| Compound | Case | Method | Remark | Result |
|---|---|---|---|---|
| HF$_{2}$⁻ attack on a GeCl$_{2}$(OH)-OGeH$_{3}$ cluster representing GeO$_{2}$ with Ge–O bond rupture in aqueous medium | associative pathway, 3 additional explicit waters, etchant concentration 1 mol/L | PBE0-D3(BJ)/SMD//B3LYP-D4 | this method missed its lab check | ΔG of the reactant complex vs. separated reactants (25 °C) 16.7 kJ mol⁻¹; Gibbs free energy of the first transition state (Ge-F bond formation) relative to the separated reactants at 25 °C 40.3 kJ mol⁻¹; relative free energy ΔG of the adduct IM1 at 25 °C (separated reactants taken as zero) 1.8 kJ mol⁻¹; free energy of the second transition state (Ge-F bond formation with 3 hydrogen transfers) with respect to the isolated reactants at 25 °C 38.1 kJ mol⁻¹; second-intermediate free energy referenced to the free reactants (adduct, 25 °C) 0.0 kJ mol⁻¹; free energy of the third transition state (Ge-O bond breaking) with respect to the isolated reactants at 25 °C 26.6 kJ mol⁻¹ |
| aqueous cleavage of the Si-Si bond of Si(BH3⁻)(SiH3)(OH)-SiH3 (a cluster model of silicon with boron) by water | direct reaction in pure water with 3 more waters included explicitly, no intermediate adduct | DLPNO-CCSD(T)/CBS//B3LYP-D4 plus ωB97M-V/SMD solvation | this method missed its lab check | ΔG of the reactant complex vs. separated reactants (25 °C) 17.4 kJ mol⁻¹; Gibbs energy at 25 °C of transition state 1 (Si–O formation with Si–Si scission) with respect to the infinitely separated reactants 124.7 kJ mol⁻¹; G(intermediate) − G(separated reactants) at 25 °C (bond broken, new group on the center) 107.4 kJ mol⁻¹; ΔG$_{PC}$ relative to isolated reactants (T = 25 °C) -72.3 kJ mol⁻¹ |
| Si-N hydrolysis step in acidic wet etching of SiBN (modeled by the Si(OH)$_{3}$-NHBH$_{2}$ cluster) with aqueous H$_{3}$O⁺ | associative pathway, 3 additional explicit waters, etchant concentration 1 mol/L | PBE0-D3(BJ)/SMD//B3LYP-D4 | this method missed its lab check; probably too high, as the hydronium must stay beside the bond | ΔG of the reactant complex vs. separated reactants (25 °C) 21.5 kJ mol⁻¹; Gibbs free energy of the first transition state (Si-O bond formation) relative to the separated reactants at 25 °C 95.5 kJ mol⁻¹; ΔG of the adduct intermediate with respect to the separate reactants at 25 °C 75.4 kJ mol⁻¹; free energy at 25 °C of the transition state TS2 for Si–N cleavage with 2-fold H transfer relative to the reactants at infinite separation 72.5 kJ mol⁻¹; ΔG$_{PC}$ relative to isolated reactants (T = 25 °C) -3.8 kJ mol⁻¹ |
| Zn–O cleavage by HBr(aq) in Zn(OH)(H$_{2}$O)$_{2}$–OZn(OH)(H$_{2}$O)$_{2}$ (In, Ga, Zn or Sn oxide model cluster, e.g. for IGZO or ITO) | 1 M pre-complexed etchant, +3 explicit H2O, new metal-ligand bond forms first | ωB97M-V/SMD//B3LYP-D4 | this method missed its lab check; includes the metal's uptake of water; the metal may hold too few waters; forms with a further bridge, which can be much lower, were left out | ΔG of the reactant complex vs. separated reactants (25 °C) -63.4 kJ mol⁻¹; Gibbs free energy of the first transition state (Zn-Br bond formation and Zn-O bond cleavage) relative to the separated reactants at 25 °C -49.7 kJ mol⁻¹; Gibbs free energy of the intermediate (bond intact, new non-water ligand on the metal) relative to the separated reactants at 25 °C -87.3 kJ mol⁻¹; Gibbs energy of the second transition state relative to the separated reactants (Zn-O forms and Zn-O breaks, 25 °C) -50.4 kJ/mol; ΔG$_{PC}$ relative to isolated reactants (T = 25 °C) -74.4 kJ mol⁻¹ |
| reaction in water in which peracetic acid oxidizes the Si–Si bond of Si(OH)$_{2}$F–SiH$_{3}$ (a molecular model of silicon) | 3 additional explicit water molecules, 1 M etchant, stepwise oxidation | r2SCAN-D4/SMD//B3LYP-D4 | this method missed its lab check | ΔG of the reactant complex vs. separated reactants (25 °C) 9.9 kJ mol⁻¹; free energy of activation from the separated reactants to the first transition state at 25 °C (Si–O bond formation with 2 hydrogen transfers) 36.1 kJ mol⁻¹; ΔG of the adduct intermediate with respect to the separate reactants at 25 °C 30.1 kJ mol⁻¹; relative Gibbs energy of TS2 at 25 °C (forming Si-O, breaking Si-Si and O-O, transferring H, separated reactants = 0) 18.1 kJ mol⁻¹; ΔG$_{PC}$ relative to isolated reactants (T = 25 °C) -530.0 kJ mol⁻¹ |
| the aqueous cleavage of the Si-O bond of Si(OH)2F-OSi(OH)3 (a cluster model of SiO2) by NH2OH (by its O) | 3 further explicit waters, etchant at 1 mol/L, associative path | LC-ωPBE-D3(BJ)/SMD//B3LYP-D4 | this method missed its lab check | ΔG of the reactant complex vs. separated reactants (25 °C) 4.8 kJ mol⁻¹; Gibbs free energy of the first transition state (Si-O bond formation) relative to the separated reactants at 25 °C 27.7 kJ mol⁻¹; relative free energy ΔG of the adduct IM1 at 25 °C (separated reactants taken as zero) 5.8 kJ mol⁻¹; second-intermediate free energy referenced to the free reactants (adduct, 25 °C) 69.0 kJ mol⁻¹; free energy of the third transition state (Si-O bond breaking) with respect to the isolated reactants at 25 °C 75.9 kJ mol⁻¹; ΔG$_{PC}$ relative to isolated reactants (T = 25 °C) 36.8 kJ mol⁻¹ |
| HF-assisted SiF$_{3}$-N(SiH$_{3}$)$_{2}$ + H2O reaction (aqueous Si–N cleavage, silicon nitride cluster model) | associative pathway, 3 additional explicit waters, etchant concentration 1 mol/L | LC-ωPBE-D3(BJ)/SMD//B3LYP-D4 | this method missed its lab check | ΔG of the reactant complex vs. separated reactants (25 °C) 34.1 kJ mol⁻¹; activation free energy ΔG‡ from the isolated reactants to TS1 at 25 °C (H transfer with formation of the Si-F bond) 37.1 kJ mol⁻¹; relative free energy ΔG of the adduct IM1 at 25 °C (separated reactants taken as zero) -4.0 kJ mol⁻¹; ΔG of TS2 vs. separated reactants (H transfer, 25 °C) 21.0 kJ mol⁻¹; second-intermediate free energy referenced to the free reactants (adduct, 25 °C) 10.1 kJ mol⁻¹; G(TS3, Si-O forming) − G(separated reactants) at 25 °C 19.3 kJ mol⁻¹ |